DFT results

VScTe2O8 in P2_1/c, monoclinic, vanadium antisite on the Te site, 4e site (0.35, 0.74, 0.28) by HSE -> (+/0) donor level above the valence band 1.54 eV, (+/0) donor level below the conduction band 2.46 eV, (0/-) acceptor level above the valence band 2.89 eV, (0/-) acceptor level below the conduction band 1.11 eV
ZnInGaO4 in R3m, Zr on Ga's site by HSE (remark: further charges may be stable) -> (+/0) donor level above the valence band 3.00 eV, (+/0) donor level below the conduction band 0.03 eV